{"formula": "Cu2MgO4", "sg": "I41/a", "xc": "r2SCAN shifted to the HSE06 gap", "n∞": 2.76, "high-frequency relative permittivity": 7.60, "real part of the complex refractive index at 589 nm": 3.21, "long-wavelength birefringence": 0.525, "Δn at 589 nm": 0.663, "direct absorption onset at α = 1 μm⁻¹ [eV]": 2.31}
{"formula": "sodium actinium plutonium sulfide (Na4Ac3PuS8)", "sg": "#166", "xc": "r2SCAN+rVV10", "avg. Bader charge (Na) [e]": 0.87, "avg. Bader charge (Ac) [e]": 2.04, "avg. Bader charge (Pu) [e]": 1.84, "avg. Bader charge (S) [e]": -1.43}
{"formula": "NbPt5Cu intermetallic", "sg": "#123", "xc": "DFT-r2SCAN", "CIE L*": 82, "a*": -1, "CIELAB b* (+ yellow, − blue)": -5, "C*": 5}
{"formula": "Rh3SiB", "sg": "#11", "xc": "DFT-r2SCAN", "formation energy [eV/atom]": -0.6}
{"formula": "strontium palladium copper antimonide (Sr2Pd3CuSb4)", "sg": "#115", "xc": "DFT-r2SCAN", "total DOS at the Fermi energy calculated with SOC [per eV per atom]": 0.38}
{"formula": "La5Ge2Bi2", "sg": "#64", "xc": "r2SCAN+rVV10", "centre of gravity of the occupied Ge 4p states with respect to the Fermi energy [eV]": -1.73, "n(Bi 6s) per atom summed over filled states": 1.6, "centre of gravity of the occupied Bi 6s states with respect to the Fermi energy [eV]": -10.79, "n(Bi 6p) per atom summed over filled states": 3.7, "centre of gravity of the occupied Bi 6p states with respect to the Fermi energy [eV]": -2.33}
{"formula": "zirconium palladium aluminum antimonide (Zr2Pd2AlSb)", "sg": "#122", "xc": "r2SCAN shifted to the HSE06 gap", "n∞": 4.33, "high-frequency relative permittivity": 18.8, "real part of the complex refractive index at 589 nm": 5.15, "long-wavelength birefringence": 0.028, "Δn at 589 nm": 0.468, "direct absorption onset at α = 1 μm⁻¹ [eV]": 0.89}
{"formula": "rubidium lithium tin sulfide (RbLiSnS2)", "sg": "#12", "xc": "r2SCAN+rVV10", "avg. Bader charge (Rb) [e]": 0.82, "avg. Bader charge (Li) [e]": 0.87, "avg. Bader charge (Sn) [e]": 0.86, "avg. Bader charge (S) [e]": -1.27}
{"formula": "hafnium zirconium sulfide (HfZrS3)", "sg": "#12", "xc": "DFT-r2SCAN", "Hf–S nearest-neighbor distance [Å]": 2.50, "Zr–S nearest-neighbor distance [Å]": 2.56}
{"formula": "sodium plutonium oxide (Na4PuO5)", "sg": "#87", "xc": "DFT-r2SCAN", "formation energy [eV/atom]": -2.3}
{"formula": "titanium nickel nitride (Ti3NiN)", "sg": "#63", "xc": "DFT-r2SCAN", "average volume per atom [Å³/atom]": 13}
{"formula": "CH4FrN3", "sg": "#62", "xc": "r2SCAN + SOC", "valence-band spin splitting [meV]": 0.00, "k-linear spin-splitting coefficient of the valence band [eV Å]": 0.00, "spin-orbit-induced spin splitting in the conduction band [meV]": 0.00, "spin-splitting coefficient αCB [eV Å]": 0.00}